First-principles data

1. Ca$_2$ZrSnO$_6$ (space group P4/mmm, no. 123): PBEsol calculated bandgap energy 2.54 eV
2. CuAuO2 (space group R-3m): LDA calculated bandgap energy 0.00 eV
3. cubic spinel trimanganese tetroxide (space group Fd$\bar{3}$m, no. 227): LDA+U calculated bandgap energy 0.00 eV
4. Mo$_2$CoNi$_2$ (space group I4mm, no. 107): r2SCAN calculated bandgap energy 0.00 eV